First-principles data

We ran dielectric-dependent PBE0 on amorphous Al0.8La0.2O0.91N0.39 on InP (remark: a learned potential made the glass; this method failed its lab check) and found that its calculated Eg (insulator) is 4.984 eV. When the GaN–Mg0.9Al0.1O1.05 interface is calculated with dielectric-dependent PBE0 (remark: a learned potential made the glass), the calculated Eg (insulator) is 5.724 eV. When the MoS2 monolayer–Ta0.8Nb0.2O1.52N0.65 interface is calculated with dielectric-dependent PBE0 (remark: a learned potential made the glass; this method failed its lab check), the calculated Eg (insulator) is 3.644 eV. When the 4H-SiC–Zr0.8Nb0.2O2.1 interface is calculated with dielectric-dependent PBE0 (remark: a learned potential made the glass), the calculated Eg (insulator) is 5.273 eV. When amorphous Er2Ti2O7 on 4H-SiC is calculated with dielectric-dependent PBE0 (remark: a learned potential made the glass; 4f levels left out), the calculated Eg (insulator) is 5.364 eV. When the GaN–Zr0.8Sc0.2O1.16N0.5 interface is calculated with dielectric-dependent PBE0 (remark: a learned potential made the glass), the calculated Eg (insulator) is 3.852 eV. We ran dielectric-dependent PBE0 on the WS2 monolayer–Al0.9Si0.1O1.55 interface (remark: a learned potential made the glass; this method failed its lab check) and found that its calculated Eg (insulator) is 7.502 eV. When the InAs–Hf0.9Si0.1O2 interface is calculated with dielectric-dependent PBE0 (remark: a learned potential made the glass; this method failed its lab check), the calculated Eg (insulator) is 6.479 eV.